When the aqueous cleavage of the Si-O bond of Si(OH)3-OAl(OH)3⁻ (a cluster model of a silicate of Al) by water (3 additional explicit water molecules, pure water, associative mechanism) is calculated with PBE0-D3(BJ)/SMD//B3LYP-D4 (remark: this method missed its lab check; the metal has fewer neighbors than in many solids, so may react far more easily than its film; the metal may hold too few waters; forms with a further bridge, which can be much lower, were left out), the Gibbs energy barrier at 25 °C (largest rise from the reactants or any minimum reached first) is 109.7 kJ/mol and the log10 of the Eyring rate per bond in s⁻¹ (25 °C, in pure water) is -6.4.

We ran r2SCAN-D4/SMD//B3LYP-D4 on the aqueous cleavage of the Si-H bond of Si(SiH3)(SnH3)(OH)-H (a cluster model of SiGeSn) by water (3 further explicit waters, in pure water, direct path with no adduct) (remark: this method missed its lab check) and found that its Gibbs energy barrier at 25 °C (largest rise from the reactants or any minimum reached first) is 89.1 kJ/mol and its log10 of the Eyring rate per bond in s⁻¹ (25 °C, in pure water) is -2.8.

We ran PBE0-D3(BJ)/SMD//B3LYP-D4 on the aqueous cleavage of the Si-N bond of Si(SiH3)(NH2)2-NHSiH3 (a cluster model of silicon-rich nitride) by water (3 additional explicit water molecules, pure water, associative mechanism) (remark: this method missed its lab check; ωB97M-V's Si-N barriers are far below those from measured etch rates) and found that its Gibbs energy barrier at 25 °C (largest rise from the reactants or any minimum reached first) is 67.4 kJ/mol and its log10 of the Eyring rate per bond in s⁻¹ (25 °C, in pure water) is 1.0.

When the aqueous Si-Si cleavage reaction between HF and the SiH2F-SiH3 cluster model of silicon (associative pathway, 3 additional explicit waters, etchant concentration 1 mol/L) is calculated with ωB97M-V/SMD//B3LYP-D4 (remark: this method missed its lab check), the Gibbs energy barrier at 25 °C (largest rise from the reactants or any minimum reached first) is 83.7 kJ/mol, the log10 of the Eyring rate per bond in s⁻¹ (25 °C, 1 mol/L of etchant) is -1.9 and the log10 of the second-order Eyring rate constant per bond in L mol⁻¹ s⁻¹ (25 °C, dilute limit) is -1.9.

We ran ωB97M-V/SMD//B3LYP-D4 on the aqueous cleavage of the Si-N bond of Si(OH)3-N(SiH3)2 (a cluster model of silicon nitride) by water (helped by NH4⁺) (3 further explicit waters, etchant at 1 mol/L, associative path) (remark: this method missed its lab check; ωB97M-V's Si-N barriers are far below those from measured etch rates) and found that its Gibbs energy barrier at 25 °C (largest rise from the reactants or any minimum reached first) is 99.1 kJ/mol, its log10 of the Eyring rate per bond in s⁻¹ (25 °C, 1 mol/L of etchant) is -4.6 and its log10 of the second-order Eyring rate constant per bond in L mol⁻¹ s⁻¹ (25 °C, dilute limit) is -4.6.

When the aqueous cleavage of the Si-O bond of Si(OPO(OH)2)(OSiH3)2-OSiH3 (a cluster model of SiO2) by H3PO4 (associative alternative to the lowest reaction path identified, at 1 M etchant with 3 more explicit waters) is calculated with PBE0-D3(BJ)/SMD//B3LYP-D4 (remark: this method missed its lab check), the Gibbs energy barrier at 25 °C (largest rise from the reactants or any minimum reached first) is 48.7 kJ/mol.

When aqueous-phase Ge–H bond breaking by F⁻ attack on a Ge(GeH3)2(OH)–H cluster representing germanium (microsolvated by 3 additional H2O, c(etchant) = 1 mol/L, direct path without an adduct) is calculated with LC-ωPBE-D3(BJ)/SMD//B3LYP-D4 (remark: this method missed its lab check; rough, as its top isn't a saddle; ωB97M-V's barriers for Ge and SiGe are far above those from measured etch rates), the Gibbs energy barrier at 25 °C (largest rise from the reactants or any minimum reached first) is 156.8 kJ/mol and the log10 of the Eyring rate per bond in s⁻¹ (25 °C, 1 mol/L of etchant) is -14.7.

When the reaction [B(OH)F2–F]⁻(aq) + H2O (B–F bond scission) (3 further explicit waters, in pure water, dissociative path) is calculated with PBE0-D3(BJ)/SMD//B3LYP-D4 (remark: this method missed its lab check; rough, as its top isn't a saddle), the Gibbs energy barrier at 25 °C (largest rise from the reactants or any minimum reached first) is 87.9 kJ/mol and the log10 of the Eyring rate per bond in s⁻¹ (25 °C, in pure water) is -2.6.

When the reaction of the silicon oxynitride model cluster Si(NH2)2(OH)-OSiH3 with H3PO4 in water to break the Si–O bond (associative pathway, 3 additional explicit waters, etchant concentration 1 mol/L) is calculated with LC-ωPBE-D3(BJ)/SMD//B3LYP-D4 (remark: this method missed its lab check; probably overstates the barrier, as another protonated group would leave first; a lower path may exist), the Gibbs energy barrier at 25 °C (largest rise from the reactants or any minimum reached first) is 75.6 kJ/mol and the log10 of the Eyring rate per bond in s⁻¹ (25 °C, 1 mol/L of etchant) is -0.5.

We ran PBE0-D3(BJ)/SMD//B3LYP-D4 on Si-C bond breaking by acid hydrolysis (H3O⁺, aqueous) in the Si(OSiH3)(OH)2-CH3 cluster model of a low-dielectric-constant organosilicate (extra explicit waters: 3, etchant: 1 M, mechanism: direct (no adduct), path: alternative to the lowest found) (remark: this method missed its lab check; probably too high, as the hydronium must stay beside the bond) and found that its Gibbs energy barrier at 25 °C (largest rise from the reactants or any minimum reached first) is 181.4 kJ/mol.

We ran PBE0-D3(BJ)/SMD//B3LYP-D4 on Al–Sb hydrolysis (cluster: Al(OH)2(H2O)-SbH2, model for: AlSb, reagent and solvent: water) (+3 explicit H2O, pure H2O, hydrolysis) (remark: this method missed its lab check; the metal has fewer neighbors than in many solids, so may react far more easily than its film; the metal may hold too few waters; ωB97M-V's barriers on metals are below measured ones) and found that its Gibbs energy barrier at 25 °C (largest rise from the reactants or any minimum reached first) is 27.1 kJ/mol and its log10 of the Eyring rate per bond in s⁻¹ (25 °C, in pure water) is 8.0.

We ran r2SCAN-D4/SMD//B3LYP-D4 on the wet-etch step in which H3PO4 in water breaks the Zr-O bond of the ZrO2 cluster model ZrF3-OZr(OH)3 (3 further explicit waters, etchant at 1 mol/L, a second alternative to the lowest path found, a path on which the metal first binds the new group) (remark: this method missed its lab check; the metal has fewer neighbors than in many solids, so may react far more easily than its film; the metal may hold too few waters; ωB97M-V's barriers on metals are below measured ones; forms with a further bridge, which can be much lower, were left out) and found that its Gibbs energy barrier at 25 °C (largest rise from the reactants or any minimum reached first) is 60.0 kJ/mol.

We ran ωB97M-V/C-PCM//B3LYP-D4 on aqueous-phase silicon–oxygen bond scission by HF with H3O⁺ participation in silicon oxynitride modeled as the Si(NH2)2(OH)-OSiH3 cluster (associative mechanism, 3 additional explicit waters, preformed etchant complex at 1 mol/L) (remark: this method missed its lab check; probably overstates the barrier, as another protonated group would leave first) and found that its Gibbs energy barrier at 25 °C (largest rise from the reactants or any minimum reached first) is 34.7 kJ/mol and its log10 of the Eyring rate per bond in s⁻¹ (25 °C, 1 mol/L of preassociated etchant) is 6.7.

We ran ωB97M-V/SMD//B3LYP-D4 on aqueous hydrolysis of the Si–O bond in the Ga silicate model cluster Si(OH)3-OGa(OH)2(H2O) with the assistance of H3PO4 (associative pathway, 3 additional explicit waters, etchant concentration 1 mol/L) (remark: this method missed its lab check; the metal has fewer neighbors than in many solids, so may react far more easily than its film; the metal may hold too few waters; forms with a further bridge, which can be much lower, were left out) and found that its Gibbs energy barrier at 25 °C (largest rise from the reactants or any minimum reached first) is 71.6 kJ/mol and its log10 of the Eyring rate per bond in s⁻¹ (25 °C, 1 mol/L of etchant) is 0.2.

We ran ωB97M-V/C-PCM//B3LYP-D4 on the aqueous cleavage of the Ge-H bond of Ge(SiH3)2(OH)-H (a cluster model of SiGe) by HF (3 further explicit waters, etchant at 1 mol/L, an alternative to the lowest path found, direct path with no adduct) (remark: this method missed its lab check; ωB97M-V's barriers for Ge and SiGe are far above those from measured etch rates) and found that its Gibbs energy barrier at 25 °C (largest rise from the reactants or any minimum reached first) is 130.5 kJ/mol.

We ran ωB97M-V/C-PCM//B3LYP-D4 on Ge–Si hydrolysis (cluster: Ge(SiH3)2(OH)-SiH3, model for: SiGe, reagent and solvent: water) (extra explicit H2O: 3, medium: pure water, mechanism: direct with no adduct, not the lowest path found) (remark: this method missed its lab check; ωB97M-V's barriers for Ge and SiGe are far above those from measured etch rates) and found that its Gibbs energy barrier at 25 °C (largest rise from the reactants or any minimum reached first) is 173.5 kJ/mol.

When Ge–H bond cleavage in the germanium cluster model Ge(GeH3)2F-H by OH⁻ in aqueous solution (associative pathway, 3 additional explicit waters, etchant concentration 1 mol/L) is calculated with PBE0-D3(BJ)/SMD//B3LYP-D4 (remark: this method missed its lab check; rough, as its top isn't a saddle; ωB97M-V's barriers for Ge and SiGe are far above those from measured etch rates), the Gibbs energy barrier at 25 °C (largest rise from the reactants or any minimum reached first) is 93.5 kJ/mol and the log10 of the Eyring rate per bond in s⁻¹ (25 °C, 1 mol/L of etchant) is -3.6.

When the aqueous cleavage of the In-As bond of In(OH)2(H2O)-AsH2 (a cluster model of InAs) by water (3 further explicit waters, in pure water, hydrolysis) is calculated with LC-ωPBE-D3(BJ)/SMD//B3LYP-D4 (remark: this method missed its lab check; the metal has fewer neighbors than in many solids, so may react far more easily than its film; the metal may hold too few waters; ωB97M-V's barriers on metals are below measured ones), the Gibbs energy barrier at 25 °C (largest rise from the reactants or any minimum reached first) is 79.5 kJ/mol and the log10 of the Eyring rate per bond in s⁻¹ (25 °C, in pure water) is -1.1.

When Si–Si oxidation by HO2⁻(aq) in silicon modeled as the Si(OH)3-SiH3 cluster (stepwise oxidative pathway, 1 M etchant, 4 added explicit waters) is calculated with r2SCAN-D4/SMD//B3LYP-D4 (remark: this method missed its lab check), the Gibbs energy barrier at 25 °C (largest rise from the reactants or any minimum reached first) is 41.2 kJ/mol and the log10 of the Eyring rate per bond in s⁻¹ (25 °C, 1 mol/L of etchant) is 5.6.

When the aqueous cleavage of the Si-Si bond of SiH(OH)-SiH2 in the ring SiH(OH)(SiH2)4 (a cluster model of amorphous silicon) by OH⁻ (3 further explicit waters, etchant at 1 mol/L, direct path with no adduct) is calculated with r2SCAN-D4/SMD//B3LYP-D4 (remark: this method missed its lab check; a lower path may exist), the Gibbs energy barrier at 25 °C (largest rise from the reactants or any minimum reached first) is 74.8 kJ/mol and the log10 of the Eyring rate per bond in s⁻¹ (25 °C, 1 mol/L of etchant) is -0.3.

We ran PBE0-D3(BJ)/SMD//B3LYP-D4 on the aqueous cleavage of the Si-Si bond of SiH3-SiH3 (a cluster model of silicon) by OH⁻ with N(CH3)4⁺ (associative mechanism, 3 additional explicit waters, preformed etchant complex at 1 mol/L) (remark: this method missed its lab check) and found that its Gibbs energy barrier at 25 °C (largest rise from the reactants or any minimum reached first) is 44.4 kJ/mol and its log10 of the Eyring rate per bond in s⁻¹ (25 °C, 1 mol/L of preassociated etchant) is 5.0.

When the aqueous Si(GeH3)2F-GeH3 + OH⁻ reaction (Si–Ge cleavage, SiGe cluster model) (associative pathway, 3 additional explicit waters, etchant concentration 1 mol/L) is calculated with r2SCAN-D4/SMD//B3LYP-D4 (remark: this method missed its lab check; ωB97M-V's barriers for Ge and SiGe are far above those from measured etch rates), the Gibbs energy barrier at 25 °C (largest rise from the reactants or any minimum reached first) is 29.8 kJ/mol and the log10 of the Eyring rate per bond in s⁻¹ (25 °C, 1 mol/L of etchant) is 7.6.

We ran r2SCAN-D4/SMD//B3LYP-D4 on the aqueous cleavage of the Si-H bond of Si(OH)-H on an edge of a ten-atom cage cut from silicon and capped with H, as on a (100) face (a cluster model of silicon) by HF (associative pathway, 3 additional explicit waters, etchant concentration 1 mol/L) (remark: this method missed its lab check) and found that its Gibbs energy barrier at 25 °C (largest rise from the reactants or any minimum reached first) is 49.9 kJ/mol and its log10 of the Eyring rate per bond in s⁻¹ (25 °C, 1 mol/L of etchant) is 4.0.

We ran ωB97M-V/SMD//B3LYP-D4 on Si–Si scission by HF(aq) in SiH3-SiH3 (Si cluster model) (associative pathway, 3 additional explicit waters, etchant concentration 1 mol/L) (remark: this method missed its lab check) and found that its Gibbs energy barrier at 25 °C (largest rise from the reactants or any minimum reached first) is 108.3 kJ/mol, its log10 of the Eyring rate per bond in s⁻¹ (25 °C, 1 mol/L of etchant) is -6.2 and its log10 of the second-order Eyring rate constant per bond in L mol⁻¹ s⁻¹ (25 °C, dilute limit) is -6.2.